DFT results

r2SCAN+SOC run on Mo2O3(PO4)2 (P21/m) finished: valence spin splitting = 0.00 meV, valence spin splitting coefficient α = 0.00 eV Å, conduction spin splitting = 0.00 meV, conduction spin splitting coefficient α = 0.00 eV Å
r2SCAN+SOC run on CaO (#63) finished: valence spin splitting = 0.00 meV, valence spin splitting coefficient α = 0.00 eV Å, conduction spin splitting = 0.00 meV, conduction spin splitting coefficient α = 0.00 eV Å
r2SCAN+SOC run on Rb₃Se₂TaTe₂ (#42) finished: valence spin splitting = 3 meV, valence spin splitting coefficient α = 0.07 eV Å, conduction spin splitting = 8 meV, conduction spin splitting coefficient α = 0.20 eV Å
r2SCAN+SOC run on K2CdZnAs2 (Ibam) finished: valence spin splitting = 0.00 meV, valence spin splitting coefficient α = 0.00 eV Å, conduction spin splitting = 0.00 meV, conduction spin splitting coefficient α = 0.00 eV Å
r2SCAN+SOC run on Al₂MgS₄ (#82) finished: valence spin splitting = 5 meV, conduction spin splitting = 0.00 meV
r2SCAN+SOC run on AuRhS₂ (#166) finished: valence spin splitting = 0.00 meV, valence spin splitting coefficient α = 0.00 eV Å, conduction spin splitting = 0.00 meV, conduction spin splitting coefficient α = 0.00 eV Å
r2SCAN+SOC run on C₃H₄N₂OS (#14) finished: valence spin splitting = 0.00 meV, valence spin splitting coefficient α = 0.00 eV Å, conduction spin splitting = 0.00 meV, conduction spin splitting coefficient α = 0.00 eV Å
r2SCAN+SOC run on Ca3Ga3NbSi2O14 (P321) finished: valence spin splitting = 11 meV, conduction spin splitting = 0.00 meV